crystal & symmetry & system & functional & remark & result \\
\hline
Ru(0001) surface with a 1/4 ML p(2×2) oxygen adlayer in hcp hollow sites & - & C atom (in C4H12N2Si; bonded to 3 H and N; C-N 1.46 Å; one of 2 alike) of reacted SiH2(NMe2)2 (split into C4H12N2Si (on O and Ru) and 2 × H (on Ru)), coverage 0.99 × 10¹⁴ cm⁻² & r2SCAN+rVV10 & other products may be lower & d$_{min}$(C–H) 1.09 Å; maximum bond distance r$_{max}$(C–H) 1.10 Å; z − z(top heavy atom of the adsorbate-free surface) 3.1 Å \\
interstitial H near the interface of nitrided SiO2 on the polar faces of 4H-SiC & - & 1.5 Å into the amorphous SiO2 from interface 1, the Si face, (0001), of 4H-SiC against nitrided SiO2, bonded to 1 C at charge +2, bonded to 1 C at charge -1 & TASK & one site in one model; shallow levels aren't counted; includes a wider rearrangement of the stack & q(E$_{F}$ = E$_{VBM}$), 4H-SiC 1 e; equilibrium charge state at E$_{F}$ = E$_{C}$ in 4H-SiC -1 e \\
amorphous InGaZnO$_{4}$ (a-InGaZnO$_{4}$) & - & O atom (bonded to 2 In, 1 Ga and 1 Zn; 3.43 Å from the defect) at an O vacancy holding one H (charge -1; as H on metal; the missing O was bonded to 1 In, 1 Ga and 1 Zn; nearest metals Ga at 1.4 Å, In at 1.7 Å, Zn at 2.2 Å, Zn at 3.3 Å and In at 3.5 Å) & LAK on r2SCAN geometries & such values missed their lab check; a learned potential made the glass; metals trap two of the electrons, and in HSE06 such forms are almost never as stable as charge +1 & ¹⁷O NMR quadrupolar coupling parameter C_Q 3.51 MHz \\
CCH2CHC adsorbed on Ir(211) precovered with 3.7 O per nm² & - & 1.09 nm² cell & rev-vdW-DF2 & - & adsorbate net charge from Bader charge analysis -0.52 e; ΔWF on adsorption -0.50 eV; highest unscaled harmonic adsorbate frequency ω$_{max}$ 3048 cm^-1 \\
wurtzite AlN & P63mc & interstitial Al, charge +1, Cs symmetry, atom: the defect's Al, with 3 N and 6 Al as neighbours & r2SCAN meta-GGA & - & on-site force constant along the stiffest axis (all other atoms fixed) 31.4 eV/Å²; intermediate principal value of the onsite force-constant tensor Φ$_{ii}$ (all other atoms clamped) 25.8 eV/Å²; self-force constant along the softest principal axis with the rest of the lattice frozen 23.1 eV/Å² \\
splitting of chemisorbed C$_{2}$H$_{2}$ into adsorbed CHC and a hydrogen adatom on Si-terminated TaSi$_{2}$(10$\bar{1}$2) & - & - & RPBE//rev-vdW-DF2 & not checked against measurements & reaction energy relative to isolated adsorbed species, without coadsorbate interactions 0.05 eV \\
Sc-Ta co-doped m-ZrO$_{2}$ (P21/c), 6.25 cat% Sc and 6.25 cat% Ta & - & cell and ions relaxed to zero stress, single Zr$_{28}$Sc$_{2}$Ta$_{2}$O$_{64}$ SQS cell & r2SCAN+rVV10 & not checked against measurements & Hill-averaged bulk modulus 170 GPa; Hill shear modulus, G$_{H}$ 93 GPa \\
Si(100)-(2×1), with one NH2 and one H on each dimer, and every NH2 on the same side of the row & - & reaction N-H* + MgCp2 → N-Mg(C5H5)* + CpH (first ligand exchange), 1.18 nm² cell & r2SCAN+rVV10 & - & final-state Mg–N bond length (new bond) 1.99 Å \\
TiSi$_{2}$(001) (Strukturbericht C54, clean surface) & - & C atom (bonded to 3 H and C) of intact adsorbed EtOH, coverage 0.64 × 10¹⁴ cm⁻² & PBEsol ΔSCF on r2SCAN+rVV10 geometries & not checked against measurements; the thin slab distorts; the surface is metastable, as it has a lower form; the hole is probably overscreened in this small cell & core-level C 1s binding-energy shift (relative to C bonded to 3 H and C in gaseous EtOH, after adding the adsorbate-free surface's work function) -0.90 eV \\
gas-phase dissociative electron attachment e⁻ + RhH(chd) → RhH⁻ + chd & - & chd: 1,3-cyclohexadiene & ωB97M-V//ωB97X-D3(BJ) & not checked against measurements & 0 K thermochemical threshold energy 1.18 eV \\
As in place of one Mo atom 1.7 Å below the Si-terminated hexagonal MoSi2(10-11) surface & - & As relaxes off the site & BEEF-vdW on rescaled rev-vdW-DF2 geometries & the same calculation in rev-vdW-DF2 missed its lab check on pure metals; metastable, as the impurity lies lower away from the site & formation energy of substitutional As at the Mo site relative to AsH$_{3}$(g) − 3/2 H$_{2}$(g) and Mo(s) 1.31 eV; energy change on moving the impurity to this site from an equivalent site 4.6 Å below the surface -2.89 eV \\
interstitial H in amorphous In-Ga-Zn oxide (In:Ga:Zn = 2:2:1) & - & 168-atom sample no. 7 & r2SCAN + transition-state theory & a learned potential made the glass; the activation energy is too high, to judge by measurements & log10 of the defect diffusion coefficient in cm²/s for charge state +1 at 100 °C -17.2; log10 of the defect diffusion coefficient in cm²/s for charge state +1 at 200 °C -13.9; log10 of the defect diffusion coefficient in cm²/s for charge state +1 at 300 °C -11.7; log10 of the defect diffusion coefficient in cm²/s for charge state +1 at 400 °C -10.2 \\
amorphous Ga2O3 & - & Ga atom (bonded to 5 O; 3.34 Å from the defect) at an O vacancy holding one H (charge +1; as H on metal; the missing O was bonded to 3 Ga; nearest metals Ga at 1.7 Å, Ga at 1.9 Å, Ga at 2.1 Å, Ga at 3.3 Å and Ga at 3.4 Å) & r2SCAN meta-GGA & not checked against measurements; a learned potential made the glass; without the cell's charged background, about 0.2 eV higher per unit of positive charge; with the core hole its sign may differ & initial-state Ga 1s core-level shift (CLS) from the mean Ga binding energy in the defect-free film 0.07 eV; Ga 1s BE shift (initial state only, same atom, defective minus pristine) 0.01 eV \\
sapphire (Al$_{2}$O$_{3}$) & - & nitrogen interstitial ($\mathrm{N_{i}}$), charge +3, atom: N with 3 O at 1.42 to 1.46 Å and 2 Al at 2.19 to 2.29 Å, part of the defect & PBEsol ΔSCF on r2SCAN geometries & such values missed their lab check; metastable, as the same atoms form a lower defect & N 1s binding energy minus that of nitrogen substituting for oxygen in charge state -1 11.23 eV \\
bare Co(0001) & - & ordered monolayer of the amine C6H7N (R-NH2 → RNH2*, R = phenyl), 3.81 molecules per nm², 2 per cell & optB88-vdW on rev-vdW-DF2 geometries & not checked against measurements & average reaction energy per adsorbate (uncoated surface and gas as reference, negative = favourable) -1.19 eV \\
3C-SiC & F-43m & H on C's site, charge +1, H relaxed off the site, like an interstitial beside a vacancy, no free-carrier scattering, 1e20 defects/cm³ & PBEsol (partly with r2SCAN force constants) + T-matrix and Boltzmann transport & the same calculation in r2SCAN missed its lab check on dopants that give free carriers; the defect's scattering is probably a little low; from a small supercell, whose images affect the defect strongly & average phonon-defect scattering rate at 2 THz 1.6 ns⁻¹; average phonon-defect scattering rate at 3 THz 15 ns⁻¹; average phonon-defect scattering rate at 4 THz 140 ns⁻¹; average phonon-defect scattering rate at 6 THz 160 ns⁻¹; average phonon-defect scattering rate at 8 THz 130 ns⁻¹; average phonon-defect scattering rate at 12 THz 100 ns⁻¹ \\